Simulation summary

crystal, case, theory, remark, result
regular Si-Si bond with added S near the SiO2/Si(001) interface (model 2), at a depth of 1.9 Å in the Si from interface 1, DFT-HSE06, one site in one model; this method missed its lab check, isotropic Si-29 hyperfine coupling of the atom with the most spin (charge state +1) -579.8 MHz
O vacancy near the SiO2/4H-SiC(11-20) interface, "a-SiO2 side, 2.0 Å from interface 1, site with 2 Si nearest neighbors", DFT-HSE06, one site in one model; this method missed its lab check, isotropic Si-29 hyperfine coupling of the atom with the most spin (charge state +1) -103.8 MHz
a Si dangling bond (backed by three Si) near the interface of SiO2 on Si0.75Ge0.25(001) strained to Si, 0.8 Å into the Si0.75Ge0.25 from interface 2, DFT-HSE06, one site in one model; this method missed its lab check, isotropic Si-29 hyperfine coupling of the atom with the most spin (charge state 0) -278.1 MHz